| Crystal | System | Theory | Remark | Reaction threshold energy from thermochemistry at 0 K [eV] |
|---|---|---|---|---|
| ionizing electron–molecule collision e + Co(OAc) → OAc + Co⁺ + 2e in the gas phase | - | CCSD(T)//ωB97X-D3(BJ) | not checked against measurements; spin-contaminated | 11.42 |
| OsOCl⁻ + O dissociation channel of electron attachment to an isolated OsO2Cl molecule | - | ωB97M-V//ωB97X-D3(BJ) | not checked against measurements; spin-contaminated | 3.46 |
| gas-phase electron-impact dissociative ionization e + TeOF → TeO⁺ + F + 2e | - | r²SCAN-D4//ωB97X-D3(BJ) | not checked against measurements | 13.16 |
| gas-phase electron-impact dissociative ionization e + IrCl2(NH2) → IrCl(NH2)⁺ + Cl + 2e | - | PBE0-D3(BJ)//ωB97X-D3(BJ) | not checked against measurements | 11.90 |
| the gas-phase dissociative electron attachment e⁻ + SiH3(OiPr) → SiH2(OiPr) + H⁻ | - | ωB97M-V//ωB97X-D3(BJ) | not checked against measurements | 3.17 |
| gas-phase ion-pair formation e⁻ + Sb(iPr)Cl2 → SbCl2⁻ + iPr⁺ + e⁻ | - | B2GP-PLYP-D3(BJ)//ωB97X-D3(BJ) | not checked against measurements; a ground state's spin is unsure | 7.79 |
| reaction AsH2(NH2)(g) + e⁻ → AsH(NH2)⁺(g) + H⁻(g) + e⁻ | - | CCSD(T)//ωB97X-D3(BJ) | not checked against measurements | 9.52 |
| the gas-phase dissociative ionization e⁻ + BCl2(NH3) → BCl2 + NH3⁺ + 2 e⁻ | - | B2GP-PLYP-D3(BJ)//ωB97X-D3(BJ) | not checked against measurements | 11.10 |
| the gas-phase dissociative ionization e⁻ + Fe(allyl) → Fe⁺ + allyl + 2 e⁻ | - | r²SCAN-D4//ωB97X-D3(BJ) | not checked against measurements; a ground state's spin is unsure | 9.44 |
| gas-phase ion-pair formation e⁻ + CH3C≡CH → CH2C≡CH⁺ + H⁻ + e⁻ | parent molecule: propyne | r²SCAN-D4//ωB97X-D3(BJ) | not checked against measurements | 11.72 |
| gas-phase dissociative ionization e⁻ + Ta(NEt)F3 → TaF3 + NEt⁺ (rearranged) + 2 e⁻ | - | ωB97M-V//ωB97X-D3(BJ) | not checked against measurements | 12.51 |
| loss of H⁻ from ReH3 on gas-phase electron attachment to leave neutral ReH2 | - | r²SCAN-D4//ωB97X-D3(BJ) | not checked against measurements; a ground state's spin is unsure | 2.04 |
| gas-phase electron-impact dissociative ionization Hf(NCO)2 + e⁻ → NCO⁺ + Hf(NCO) + 2e⁻ | - | r²SCAN-D4//ωB97X-D3(BJ) | not checked against measurements | 17.14 |
| the gas-phase dissociative ionization e⁻ + MnI(CO)2 → Mn(CO)2 + I⁺ + 2 e⁻ | - | CCSD(T)//ωB97X-D3(BJ) | not checked against measurements; includes a large, rough spin-orbit shift; spin-contaminated | 13.30 |
| gas-phase dissociative electron attachment e⁻ + ZnEt2(PMe3) → ZnEt(PMe3)⁻ (as loosely held pieces) + C2H5 | - | r²SCAN-D4//ωB97X-D3(BJ) | not checked against measurements | 2.00 |
| ionizing electron–Ta(OH)3 collision in the gas phase that yields the Ta(OH)2 cation, a neutral OH fragment and 2 free electrons | - | CCSD(T)//ωB97X-D3(BJ) | not checked against measurements; a ground state's spin is unsure | 12.35 |
| the gas-phase ion-pair formation e⁻ + WOF4(OMe2) → WOF3(OMe2)⁺ + F⁻ + e⁻ | - | PBE0-D3(BJ)//ωB97X-D3(BJ) | not checked against measurements | 9.14 |
| gas-phase ion-pair formation e⁻ + InPhCl2 → InCl2⁻ + Ph⁺ + e⁻ | - | B2GP-PLYP-D3(BJ)//ωB97X-D3(BJ) | not checked against measurements | 8.00 |
| gas-phase ion-pair formation e⁻ + Ta(NtBu)(NMe2)2 → Ta(NMe2)2⁺ + NtBu⁻ + e⁻ | - | ωB97M-V//ωB97X-D3(BJ) | not checked against measurements; a ground state's spin is unsure; spin-contaminated | 11.32 |
| electron-impact polar dissociation of Mn(O2CH) gas to O2CH⁻ + Mn⁺ | - | CCSD(T)//ωB97X-D3(BJ) | not checked against measurements | 7.78 |
| the gas-phase ion-pair formation e⁻ + MeSO3H → CH3SO3⁺ (rearranged) + H⁻ + e⁻ | parent molecule: methanesulfonic acid | B2GP-PLYP-D3(BJ)//ωB97X-D3(BJ) | not checked against measurements | 12.52 |
| SF2Cl⁻ + F dissociation channel of electron attachment to an isolated SF3Cl molecule | - | CCSD(T)//ωB97X-D3(BJ) | not checked against measurements | 0.24 |
| gas-phase dissociative electron attachment e⁻ + cyclohexene → C6H9⁻ (SMILES [CH]1C=CCCC1) + H | - | PBE0-D3(BJ)//ωB97X-D3(BJ) | not checked against measurements | 3.25 |
| the gas-phase dissociative ionization e⁻ + InH2(OH2) → InH(OH2) + H⁺ + 2 e⁻ | - | B2GP-PLYP-D3(BJ)//ωB97X-D3(BJ) | not checked against measurements | 14.96 |